Task: estimate the transition-state theory on ωB97M-V//PBE0-D3(BJ) result for the gas-phase reaction Rh(iPr-amd)(CO)2 + H2 → RhH(CO)2 + HiPr-amd (iPr-amd: N,N'-diisopropylacetamidinato) (remark: not checked against measurements; the saddle lies below the separated products; unsure, as CCSD(T) disagrees; oxidative addition wasn't searched).
Answer: lg(k′/s⁻¹) at 200 °C and 100 Pa coreactant partial pressure, pseudo-first-order -6.0, lg(k′/s⁻¹) at 300 °C and 100 Pa coreactant partial pressure, pseudo-first-order -4.3 and lg(k′/s⁻¹) at 400 °C and 100 Pa coreactant partial pressure, pseudo-first-order -3.1

Task: estimate the transition-state theory on PBE0-D3(BJ) result for the gas-phase reaction SiF4 + NH3 → SiF3(NH2) + HF (remark: not checked against measurements; the barrier from the reactants' complex may be much higher).
Answer: lg(k′/s⁻¹) at 200 °C and 100 Pa coreactant partial pressure, pseudo-first-order -7.4, lg(k′/s⁻¹) at 300 °C and 100 Pa coreactant partial pressure, pseudo-first-order -5.5 and lg(k′/s⁻¹) at 400 °C and 100 Pa coreactant partial pressure, pseudo-first-order -4.2

Q: What does transition-state theory on ωB97M-V give for the gas-phase reaction Ta(NtBu)(NEt2)3 + SiH4 → Ta(NtBu)H(NEt2)2 + SiH3(NEt2) (remark: not checked against measurements)?
A: The lg(k′/s⁻¹) at 200 °C and 100 Pa coreactant partial pressure, pseudo-first-order is -5.5, the lg(k′/s⁻¹) at 300 °C and 100 Pa coreactant partial pressure, pseudo-first-order is -4.3 and the lg(k′/s⁻¹) at 400 °C and 100 Pa coreactant partial pressure, pseudo-first-order is -3.5.

Task: estimate the transition-state theory on PBE0-D3(BJ)//ωB97M-V result for the gas-phase reaction Ir(C5Me5)(C2H4)2 + NH3 → Ir(NH2)(C2H4)2 + C5Me5H (remark: not checked against measurements; the saddle lies below the separated products; the barrier from the reactants' complex may be much higher).
Answer: lg(k′/s⁻¹) at 200 °C and 100 Pa coreactant partial pressure, pseudo-first-order -19.9, lg(k′/s⁻¹) at 300 °C and 100 Pa coreactant partial pressure, pseudo-first-order -16.2 and lg(k′/s⁻¹) at 400 °C and 100 Pa coreactant partial pressure, pseudo-first-order -13.6

Task: estimate the transition-state theory on r2SCAN-D4//PBE0-D3(BJ) result for the gas-phase reaction Ru(hfac)2 + H2O → Ru(OH)(hfac) + Hhfac (hfac: hexafluoroacetylacetonato) (remark: not checked against measurements; the saddle lies below the separated products; a ground state's spin is unsure; a lower saddle may have been missed; the barrier from the reactants' complex may be much higher).
Answer: lg(k′/s⁻¹) at 200 °C and 100 Pa coreactant partial pressure, pseudo-first-order -9.1, lg(k′/s⁻¹) at 300 °C and 100 Pa coreactant partial pressure, pseudo-first-order -7.1 and lg(k′/s⁻¹) at 400 °C and 100 Pa coreactant partial pressure, pseudo-first-order -5.6

Q: What does transition-state theory on CCSD(T)//PBE0-D3(BJ) give for the gas-phase reaction SiH4 + NH3 → SiH3(NH2) + H2 (remark: not checked against measurements; the barrier from the reactants' complex may be much higher)?
A: The lg(k′/s⁻¹) at 200 °C and 100 Pa coreactant partial pressure, pseudo-first-order is -16.6, the lg(k′/s⁻¹) at 300 °C and 100 Pa coreactant partial pressure, pseudo-first-order is -13.0 and the lg(k′/s⁻¹) at 400 °C and 100 Pa coreactant partial pressure, pseudo-first-order is -10.5.

Q: What does transition-state theory on PBE0-D3(BJ) give for the gas-phase reaction Rh(C5Me5)(CO)2 + NH3 → Rh(NH2)(CO)2 + C5Me5H (remark: not checked against measurements; the saddle lies below the separated products; the barrier from the reactants' complex may be much higher)?
A: The lg(k′/s⁻¹) at 200 °C and 100 Pa coreactant partial pressure, pseudo-first-order is -13.3, the lg(k′/s⁻¹) at 300 °C and 100 Pa coreactant partial pressure, pseudo-first-order is -10.6 and the lg(k′/s⁻¹) at 400 °C and 100 Pa coreactant partial pressure, pseudo-first-order is -8.7.

Task: estimate the transition-state theory on CCSD(T)//PBE0-D3(BJ) result for the gas-phase reaction Zn(NEt2)2 + H2O → Zn(NEt2)(OH) + HNEt2 (remark: not checked against measurements; the saddle lies below the separated products; the reactants first form a complex; the barrier from the reactants' complex may be much higher).
Answer: lg(k′/s⁻¹) at 200 °C and 100 Pa coreactant partial pressure, pseudo-first-order 4.9, lg(k′/s⁻¹) at 300 °C and 100 Pa coreactant partial pressure, pseudo-first-order 4.6 and lg(k′/s⁻¹) at 400 °C and 100 Pa coreactant partial pressure, pseudo-first-order 4.3

Task: estimate the transition-state theory on ωB97M(2)//PBE0-D3(BJ) result for the gas-phase reaction Si3H8 + H2O → SiH(SiH3)2(OH) + H2 (remark: not checked against measurements; the barrier from the reactants' complex may be much higher).
Answer: lg(k′/s⁻¹) at 200 °C and 100 Pa coreactant partial pressure, pseudo-first-order -14.6, lg(k′/s⁻¹) at 300 °C and 100 Pa coreactant partial pressure, pseudo-first-order -11.5 and lg(k′/s⁻¹) at 400 °C and 100 Pa coreactant partial pressure, pseudo-first-order -9.4

Task: estimate the transition-state theory on ωB97M(2)//PBE0-D3(BJ) result for the gas-phase reaction TiCp(OMe)3 + HF → TiCpF(OMe)2 + MeOH (remark: not checked against measurements; the reactants first form a complex; the barrier from the reactants' complex may be much higher).
Answer: lg(k′/s⁻¹) at 200 °C and 100 Pa coreactant partial pressure, pseudo-first-order 3.2, lg(k′/s⁻¹) at 300 °C and 100 Pa coreactant partial pressure, pseudo-first-order 2.9 and lg(k′/s⁻¹) at 400 °C and 100 Pa coreactant partial pressure, pseudo-first-order 2.8

Q: What does transition-state theory on ωB97M-V//PBE0-D3(BJ) give for the gas-phase reaction Sb(OEt)3 + H2O → Sb(OH)(OEt)2 + EtOH (remark: not checked against measurements; the barrier from the reactants' complex may be much higher)?
A: The lg(k′/s⁻¹) at 200 °C and 100 Pa coreactant partial pressure, pseudo-first-order is -3.1, the lg(k′/s⁻¹) at 300 °C and 100 Pa coreactant partial pressure, pseudo-first-order is -2.2 and the lg(k′/s⁻¹) at 400 °C and 100 Pa coreactant partial pressure, pseudo-first-order is -1.6.

Q: What does transition-state theory on ωB97M-V//PBE0-D3(BJ) give for the gas-phase reaction Si(OMe)4 + NH3 → Si(NH2)(OMe)3 + MeOH (remark: not checked against measurements; the barrier from the reactants' complex may be much higher)?
A: The lg(k′/s⁻¹) at 200 °C and 100 Pa coreactant partial pressure, pseudo-first-order is -11.3, the lg(k′/s⁻¹) at 300 °C and 100 Pa coreactant partial pressure, pseudo-first-order is -8.9 and the lg(k′/s⁻¹) at 400 °C and 100 Pa coreactant partial pressure, pseudo-first-order is -7.2.